Computed values

Sr6CuRu2O12 in C2/m / r²SCAN / formation energy -2.32 eV/atom
Ba8Sb in I4/mmm / r²SCAN / formation energy -0.28 eV/atom
Am2CoRaS5 in I4/mcm / r²SCAN / formation energy -1.75 eV/atom
Y6C2AsSe3 in C2/m / r²SCAN / formation energy -1.59 eV/atom
RhAg2NaF6 in R-3 / r²SCAN / formation energy -1.84 eV/atom
Os4EuB4 in P42/n / r²SCAN / formation energy -0.36 eV/atom
C5H12N2O in P21/c / r2SCAN+rVV10 / formation energy -0.32 eV/atom
Cu2IrLa8 in C2/m / r²SCAN / formation energy -0.22 eV/atom
CrMgLu2O6 in P-1 / r2SCAN+U / formation energy -3.14 eV/atom
Al9Ni2Sr in P6/mmm / r²SCAN / formation energy -0.38 eV/atom
Zn2GaSiAs4 in I-42m / r²SCAN / formation energy -0.26 eV/atom
Pd3AuZn8 in C2/m / r²SCAN / formation energy -0.33 eV/atom